Q: What does LDA on r2SCAN+rVV10 geometries give for a vacuum-separated Hf0.5Zr0.5O2 (010) slab containing 6 cation layers and constructed from the monoclinic structure (space group P21/c) (Hf and Zr alternating plane by plane, 2 surface O swapped for 2 F apiece on each side of a cell of area 27 Å²) (remark: not checked against measurements)?
A: The magnitude of the vacuum-level step across the film is 0.75 eV.

Q: What does HSE06 on r2SCAN+rVV10 geometries give for a freestanding HfO2 membrane with (010) faces and 6 cation layers, derived from the centrosymmetric Pbcn polymorph (indexed in a 4.9 × 5.7 × 5.2 Å basis, double-sided H2O adsorption, 1 per side per 25 Å² cell) (remark: not checked against measurements; it may have no barrier to the lower form; sensitive to the arrangement of H; only metastable)?
A: The magnitude of the vacuum-level step across the film is 0.00 eV and the change in ionization potential relative to the bare film (from the bulk VBM, averaged over both surfaces) is -0.56 eV.